First-principles data

## InGaS2, 2D slab, bilayer, parallel stacking, S over In
PBE+D3(BJ) results
bilayer binding energy: 0.291 J/m2

## stannic sulfide (SnS2), 2D slab, parallel bilayer, S-on-S stacking
MACE-MPA-0+D3(BJ) (machine-learned potential) results
bilayer binding energy: 0.209 J/m2

## boron nitride (BN), 2D slab, double layer, 180° relative rotation, N facing a hollow of the other layer
rev-vdW-DF2 results
bilayer binding energy: 0.310 J/m2

## TlGaSeTe, 2D slab, double layer, interlayer rotation 180°, Te at the Ga top site
PBE+D3(BJ) results
bilayer binding energy: 0.319 J/m2

## InS, sheet, two layers, parallel, S over In
optB88-vdW results
bilayer binding energy: 0.333 J/m2

## indium(II) telluride (InTe), 2D slab, 2L, θ = 180°, Te atop Te
PBE+D3(BJ) results
bilayer binding energy: 0.177 J/m2

## WSSe, 2D slab, double layer, interlayer rotation 180°, S at the W top site
PBE+D3(BJ) results
bilayer binding energy: 0.552 J/m2

## SnZnTe2, 2D slab, double layer, 180° relative rotation, Te facing a hollow of the other layer
PET-OMat-S+D3(BJ) (machine-learned potential) results
bilayer binding energy: 0.392 J/m2

## MoSTe, 2D slab, bilayer, parallel stacking, Te above a hollow site
r²SCAN+D3(BJ) results
bilayer binding energy: 0.451 J/m2

## PtSe2, sheet, two layers, turned 180°, Se over a deeper Se
SevenNet-0+D3(BJ) (machine-learned potential) results
bilayer binding energy: 0.641 J/m2

## Sb2Se2Te, 2D slab, parallel bilayer, Se-on-Se stacking
PBE+D3(BJ) results
bilayer binding energy: 0.227 J/m2

## PtO2, sheet, two layers, parallel, O over O
SevenNet-0+D3(BJ) (machine-learned potential) results
bilayer binding energy: 0.214 J/m2